| formula | symmetry | functional | result |
|---|---|---|---|
| CsBa2UO5 | Immm | DFT-HSE06 | magnitude of the largest U magnetic moment within atomic spheres 0.88 Bohr magnetons |
| sodium copper mercury fluoride (Na₂CuHgF₈) | #2 | DFT-HSE06 | magnitude of the largest Hg magnetic moment within atomic spheres 0.35 Bohr magnetons; magnitude of the largest F magnetic moment within atomic spheres 0.17 Bohr magnetons |
| lanthanum nickel gallium oxide (La₂NiGaO₆) | #12 | DFT-HSE06 | magnitude of the largest Ni magnetic moment within atomic spheres 0.93 Bohr magnetons |
| yttrium copper oxide (YCu₇O₁₂) | #204 | DFT-HSE06 | magnitude of the largest Cu magnetic moment within atomic spheres 1.05 Bohr magnetons |
| NaFeI4 | I-4 | DFT-HSE06 | magnitude of the largest Fe magnetic moment within atomic spheres 3.89 Bohr magnetons; magnitude of the largest I magnetic moment within atomic spheres 0.12 Bohr magnetons |
| ZrNbO4 | Cmmm | DFT-HSE06 | magnitude of the largest Nb magnetic moment within atomic spheres 0.49 Bohr magnetons |
| CuSeO₃·2H₂O | #19 | DFT-HSE06 | magnitude of the largest Cu magnetic moment within atomic spheres 0.77 Bohr magnetons |
| manganese tin iodide (MnSn₂I₆) | #162 | DFT-HSE06 | magnitude of the largest Mn magnetic moment within atomic spheres 4.64 Bohr magnetons |
| Eu3FeO6 | Cmc21 | DFT-HSE06 | magnitude of the largest Eu magnetic moment within atomic spheres 5.90 Bohr magnetons; magnitude of the largest Fe magnetic moment within atomic spheres 3.76 Bohr magnetons; magnitude of the largest O magnetic moment within atomic spheres 0.21 Bohr magnetons |
| Ba2SrIr3O12 | Cm | DFT-HSE06 | magnitude of the largest Ir magnetic moment within atomic spheres 0.55 Bohr magnetons; magnitude of the largest O magnetic moment within atomic spheres 0.42 Bohr magnetons |
| Mn₃GeO₆ | #146 | DFT-HSE06 | magnitude of the largest Mn magnetic moment within atomic spheres 4.14 Bohr magnetons |
| Fe₂OF₂ | #15 | DFT-HSE06 | magnitude of the largest Fe magnetic moment within atomic spheres 3.41 Bohr magnetons |